{"compound": "the reaction Ru(cymene)(chd)* + O* → Ru(cyclo[CH2CHCHCHCHCH])(cymene)* + OH* on Ru(0001) precovered with 7.5 O per nm²", "system": "1.59 nm² cell, chd: 1,3-cyclohexadiene, cymene: p-cymene", "method": "rev-vdW-DF2", "remark": "this method missed its lab check on clean surfaces' barriers; includes a transfer of charge that depends on the cell, and is probably overstated", "reaction barrier referenced to the separately adsorbed reactants [eV]": 0.55}
{"compound": "zinc-blende GaP", "space_group": "F-43m", "system": "S on P's site next to a vacancy of Ga, charge 0, spin 1, about C3v symmetry, nucleus: S with 3 Ga at 2.35 Å, part of the defect, 3.81 Å from the atom with the most spin", "method": "r2SCAN on HSE06 geometries", "quadrupole coupling constant (QCC) eQV_zz/h for sulfur-33 [MHz]": 16.6, "net spin within the atom's Voronoi cell [electrons]": 0.009}
{"compound": "Rh(EtCp)(CO)2 adsorbed on Rh(111) precovered with 10.2 O per nm²", "system": "1.57 nm² cell", "method": "optB88-vdW//rev-vdW-DF2", "remark": "the same calculation in rev-vdW-DF2 missed its lab check on clean surfaces; it may split as it lands", "E_ads − E_ads(clean surface), positive if weaker [eV]": 0.91}
{"compound": "Si0.5Ge0.5(100) with every Si–Ge dimer saturated by OH (on Si) and H (on Ge), adjacent dimers in a row oppositely oriented", "system": "C atom (in C5H2F6O2; bonded to H and 2 C) of reacted hexafluoroacetylacetone (enol) (inserted into a surface Ge-Si bond), coverage 0.82 per nm²", "method": "r2SCAN ΔSCF on r2SCAN+rVV10 geometries", "remark": "not checked against measurements; one random arrangement of the alloy; other products may be lower", "C 1s binding energy shift vs. C bound to H and 2 C in gaseous hexafluoroacetylacetone [eV]": -2.80, "initial-state part of the C 1s shift (relative to C bonded to H and 2 C in gaseous Hhfac) [eV]": -1.08, "final-state (screening) part of the C 1s shift (relative to C bonded to H and 2 C in gaseous Hhfac) [eV]": -1.72}
{"compound": "bare (110) surface of RuAl", "system": "ordered monolayer of the alcohol C18H38O (R-OH → RO* + ½ H2, R = octadecyl)", "method": "BEEF-vdW on rev-vdW-DF2 geometries", "remark": "this kind of calculation missed its lab check; r2SCAN+rVV10's magnetism here may be an artefact", "most favourable monolayer density in terms of energy per molecule (of 3.19, 3.99 and 5.32) [molecules/nm²]": 3.99}
{"compound": "ordered AlSb0.125As0.875", "space_group": "No. 216", "system": "Ni_Al defect, an ordered alloy, on the 16e site with 3 As + 1 Sb neighbours at a mean 2.49 Å", "method": "r²SCAN", "unpaired-electron count n_unp at a net charge of -1": 2, "on-site magnetic moment of Ni in the -1 charge state, integrated over the PAW sphere [μB]": 1.14}
{"compound": "Zn2SnO4 (P4122) doped with 3.1×10^21 cm^-3 In on Zn sites (12.5% substitution)", "system": "periodic array of neutral dopants, site beside 4 O, at the undoped r2SCAN lattice, site symmetry 2, no spin-orbit coupling", "method": "LAK on r2SCAN geometries", "remark": "not checked against measurements; another form is close in energy, and other methods may prefer it", "energy shift upon doping of the lowest component of the split valence band maximum [eV]": -0.232, "spectral weight carried by the lowest component of the split valence band maximum [%]": 36, "ΔE on doping of the 2nd-lowest split VBM level [eV]": -0.002, "second-lowest-sublevel spectral weight of the split valence band edge Ev [%]": 57}
{"compound": "W substituting for Si at the Σ9 (221)[1-10] symmetric tilt grain boundary in fluorite CoSi2", "system": "0.79 solute atoms per nm²", "method": "LAK + Landauer transport", "remark": "the same calculation in r2SCAN missed its lab check on pure metals' clean boundaries; may not be converged", "RA_doped − RA_clean [fΩ m²]": 0.6, "ASR (area-specific resistance) [fΩ m²]": 2.65, "mean electron reflectivity [%]": 68.1, "G/A (Landauer) [×10¹⁵ S/m²]": 0.2569}
{"compound": "the reaction CHOH* → COH* + H* on Ir(100)", "method": "r2SCAN+rVV10//rev-vdW-DF2", "remark": "the same calculation in rev-vdW-DF2 missed its lab check", "Ea from the adsorbed reactant [eV]": 0.50}
{"compound": "(0001) surface of β-Si3N4 bearing 6.0 NH2 and 6.0 NH per square nanometer", "system": "band of the symmetric N-H stretch of weakly hydrogen-bonded NH2 bonded to Si (3 modes per cell) at the reacting site before the step N-H* + Si(nPr)(OMe)3 → N-Si(nPr)(OMe)2* + MeOH, 1.5 nm² cell", "method": "rev-vdW-DF2", "average interatomic distance in the bonds that stretch [Å]": 1.021}
{"compound": "polar o-Hf0.5Zr0.5O2 with 6.25% of the cations replaced by Sn", "system": "(111) film at 0% biaxial strain, one quasi-random Hf15Zr15Sn2O64 cell, uniform polarization reversal through the tetragonal structure", "method": "HSE06 on r2SCAN+rVV10 geometries", "computed Eg (at the transition state) [eV]": 5.67}
{"compound": "threefold-coordinated Ga atom with one dangling bond and three N neighbours, near the interface between SiO2 and the polar faces of GaN", "system": "0.7 Å into the GaN from interface 1, the Ga face, (0001), of GaN against SiO2, total charge 0, reaction: Ga• + HCl → Ga-Cl + H", "method": "r2SCAN+rVV10", "remark": "one path at one site in one model; the released atom ends up bonded, not free; an end point may not be fully relaxed; not checked against measurements", "EFS relative to neutral DB + HCl(g) [eV]": 0.64}
{"compound": "bare (110) surface of RuO2", "system": "ordered monolayer of the sulfonic acid C4H10O3S (R-SO3H → RSO3* + H*, R = butyl, H* on a surface anion), 5.1 molecules per nm², 2 per cell", "method": "r2SCAN+rVV10 on rev-vdW-DF2 geometries", "remark": "not checked against measurements; r2SCAN+rVV10's magnetism here may be an artefact; not every molecule is bonded to the surface; without spin, though the layer may be magnetic", "ΔE_rxn per molecule (vs uncoated surface + gas, negative if favourable) [eV]": -2.33}
{"compound": "TiSi2", "space_group": "Fddd", "system": "C54 structure, axes b < a < c, in compression along [100], other stresses relaxed", "method": "GGA-PBEsol", "true compressive stress at 0.8% compression [GPa]": 2.76, "true compressive stress at 2% compression [GPa]": 7.25, "true compressive stress at 4% compression [GPa]": 15.8, "true compressive stress at 6% compression [GPa]": 25.8, "true compressive stress at 8% compression [GPa]": 36.9, "true compressive stress at 10% compression [GPa]": 49.5}
{"compound": "zinc oxide", "system": "Fe_Zn defect, net spin 5 μB at charge +1 and 4 μB at charge 0", "method": "HISS", "remark": "this method missed its lab check", "(+/0) thermodynamic transition level above the valence band edge [eV]": 2.65, "donor ionization energy (+/0) [eV]": 0.81, "experimental value": "ZnO (P63mc): defect level below the conduction band 0.2 eV (for Fe, donor, Fe on Zn site, E2 level, apparent energy lowered by electric field, DLTS), defect level below the conduction band 1.4 eV (single crystal, for Fe, deep donor, Fe3+ to conduction band, optical ionisation threshold)"}
{"compound": "amorphous oxide of In and Ga in the atomic ratio 1:1", "system": "36 In atoms, defect-free, quenched sample 8", "method": "HSE06 on r2SCAN geometries", "remark": "such values missed their lab check, which had only other elements; a learned potential made the glass", "mean abs(C_Q) of In-115 over all sites [MHz]": 240, "mean abs(C_Q) of ¹¹⁵In (17 sites, In–O CN = 5) [MHz]": 251, "mean abs(C_Q) of ¹¹⁵In (18 sites, In–O CN = 6) [MHz]": 233}
{"compound": "I-substituted Ti5Si3(0001) (one Si replaced in the terminating Si/Ti plane)", "system": "I relaxes off the site", "method": "rev-vdW-DF2", "vertical position of I above the clean surface's outermost atoms [Å]": 1.09, "deviation of the iodine atom from the regular lattice position [Å]": 1.12, "nearest-neighbor I–Ti distance [Å]": 2.93, "Bader effective charge of I [e]": -0.68, "max. host atom displacement [Å]": 0.47}
{"compound": "V_Ge near the HfO2/Ge(001) interface", "system": "7.5 Å into the Ge from interface 1, the upper (001) face of Ge against HfO2, at a site bonded to 4 Ge", "method": "HISS", "remark": "one site in one model; not converged with the cell's size; the same calculation in HSE06 missed its lab check", "trap energy ET − EV for the -1/-2 transition, referenced to the Ge valence band [eV]": 0.53, "trap energy ET − EV for the -2/-3 transition, referenced to the Ge valence band [eV]": 0.88}
{"compound": "amorphous oxide of Ga and Zn in the atomic ratio 2:1", "system": "Ga atom (bonded to 4 O; 3.28 Å from the defect) at interstitial H (charge -1; as H on metal; nearest metals Ga at 1.6 Å, Ga at 3.3 Å, Ga at 3.4 Å, Ga at 3.5 Å and Ga at 3.5 Å)", "method": "r²SCAN", "remark": "such values missed their lab check; a learned potential made the glass; usually not the lowest form at this charge", "⁷¹Ga NMR quadrupolar coupling parameter C_Q [MHz]": 19.3, "asymmetry ηQ of the quadrupole coupling tensor": 0.50}
{"compound": "excess Ag atom in non-crystalline TiO2", "system": "charge +1, Fermi level at mid-gap, mean over cells' lowest sites", "method": "DD-PBE0 on r2SCAN geometries", "remark": "not checked against measurements; a learned potential made the glass", "solution energy (atomic Ag reference) [eV]": -2.48}
{"compound": "reaction Ni(Me-amd)* → Ni* + Me-amd* on Al-terminated NiAl(100)", "system": "Me-amd: N,N'-dimethylacetamidinate", "method": "rev-vdW-DF2", "remark": "this method puts whole depositions too far uphill", "ΔrE for separately adsorbed species [eV]": -0.22}
{"compound": "clean W(110)", "system": "band of the skeletal bend at N bonded to two C and two W (mixed with the antisymmetric W-N stretch of N bonded to two C and two W; the 2nd highest in wavenumber of 3 such; one mode per cell) at the reacting site after the step SiMe3(NMe2) → SiMe3* + NMe2*, 1.1 nm² cell", "method": "rev-vdW-DF2", "remark": "not checked against measurements; the product may have lower forms", "per-cell infrared absorption intensity for light polarized normal to the surface [km/mol]": 0.0}
{"compound": "NiSi", "space_group": "Pnma", "system": "Rh on Si's site", "method": "optB86b-vdW on r2SCAN geometries", "remark": "not checked against measurements; may not be converged with the cell's size", "defect formation energy of dissolved Rh, chemical potentials fixed by bulk Rh and bulk Si [eV]": 1.61}
{"compound": "hexagonal wurtzite Al0.75Y0.25N(0001) slab between the Ta-terminated (111) surfaces of two TaC electrodes shorted together", "system": "8 cation planes thick, ordered alloy with zigzag chains of the rarer cation, rock-salt TaC strained to fit the film, abrupt single-domain model, planes counted from the interface that the polarization points away from", "method": "r2SCAN+rVV10", "remark": "not checked against measurements; the electrode is strained by up to 6.2%", "average cation Bader charge in cation layer 7 [e]": 2.28, "average cation Bader charge in cation layer 8 [e]": 1.70}
{"compound": "gaseous GeH2Me2", "system": "name: dimethylgermane", "method": "G0W0@ωB97X-D3(BJ)//ωB97X-D3(BJ)", "remark": "not checked against measurements", "binding energy of the occupied level numbered 7 from the HOMO, degenerate sets counted once [eV]": 22.3, "binding energy of the occupied level numbered 8 from the HOMO, degenerate sets counted once [eV]": 22.9}
{"compound": "4H-silicon carbide", "system": "V_Si–Mg_Si center, on the quasi-cubic site of Si and the quasi-cubic site of Si, net spin 0 μB at charge 0 and 1 μB at charge -1, in a metastable form at charge -1", "method": "DD-r2SCAN", "remark": "the same atoms are lower as another defect; the spin is unsure; may be a broken-symmetry spin state; such barriers missed their lab check, and real ones can be far lower", "hole capture barrier from Marcus theory (initial charge state -1) [eV]": 1.23}
{"compound": "O vacancy with added N near the interface of Al2O3 on GaAs(001) terminated by As", "system": "1.8 Å into the amorphous Al2O3 from interface 1, the upper As-terminated (001) face of GaAs against Al2O3", "method": "HSE", "remark": "one site in one model; not checked against measurements", "Eb(N) at constant q = -1 (vs. free N atom, Eb > 0 means bound) [eV]": 9.38, "binding energy with respect to free atomic nitrogen (positive if favorable) for a Fermi level at the GaAs valence band edge [eV]": 7.88, "energy released on binding a free N atom with the Fermi level in the middle of the GaAs band gap [eV]": 8.50, "N removal energy referenced to the free atom at EF = Ev + Eg of GaAs (positive if bound) [eV]": 9.12}
{"compound": "low-density amorphous InGaZnO4 (4.75 g/cm³)", "system": "O atom (neighbours Ga at 1.84 Å (which has 4 O), Zn at 1.91 Å (4 O), In at 2.00 Å (5 O)), defect-free, quenched sample 7, 1 eV broadening, energy scale calibrated to ZnO's measured peak", "method": "r2SCAN with half a core hole", "remark": "not checked against measurements; a learned potential made the glass", "cross section at the 1st of 3 maxima in the O K-edge NEXAFS spectrum [Mb]": 0.85, "maximum cross-section σ_max of O K-edge absorption peak 2 of 3 [Mb]": 0.96, "peak absorption cross section σ_peak at the oxygen K edge (3rd peak out of 3) [Mb]": 0.93}
{"compound": "iridium oxide", "space_group": "No. 136", "system": "He hopping between interstitial positions", "method": "PBEsol on rescaled r2SCAN geometries", "remark": "not checked against measurements", "diffusion barrier along [001] without ZPE correction [eV]": 0.06, "activation energy for migration parallel to [001] including r2SCAN zero-point energy [eV]": 0.06}
{"compound": "disilicon dinitride oxide", "space_group": "No. 36", "system": "Al_Si–Al_Si center, in its lowest form at each charge", "method": "HSE", "remark": "the supercell may bias an open shell's anisotropy; not checked against measurements", "ΔE^f (q = +1, EF = Ev, hydrostatic, ΔV/V0 = -1.5%) [meV]": 136, "strain-induced shift in formation energy under -2% in-plane biaxial strain on (001), q = +1, EF = E_VBM [meV]": 148, "ΔEf (q = +1, EF = E_VBM) at -1% strain under uniaxial stress along [100] [meV]": 61}
{"compound": "amorphous In-Ga-Zn oxide (In:Ga:Zn = 2:1:3)", "system": "O atom (bonded to 4 Zn; 3.70 Å from the defect) at an O vacancy with one H 3.7 Å away (charge +1; as H on metal; the missing O was bonded to 3 In and 2 Zn; the metals nearest to the vacant site are Zn at 2.2 Å, In at 2.2 Å, In at 2.3 Å, In at 2.5 Å and Zn at 2.5 Å)", "method": "HSE06 on r2SCAN geometries", "remark": "such values missed their lab check; a learned potential made the glass; the sign means little, as η is near 1", "C_Q(¹⁷O) [MHz]": 1.89}
{"compound": "rutile (titanium dioxide)", "system": "F_O–F_O center, charge +1, spin 1/2, about C1 symmetry, nucleus: F with 3 Ti at 2.12 to 2.14 Å, part of the defect, 4.06 Å from the atom with the most spin", "method": "PBEsol on HSE06 geometries", "remark": "this charge is never the stable one; in a test radical the isotropic part was over 25% off the all-electron value", "Fermi contact hyperfine constant for ¹⁹F [MHz]": -0.04, "¹⁹F dipolar hyperfine coupling T (A∥ = A_iso + 2T) [MHz]": 0.46}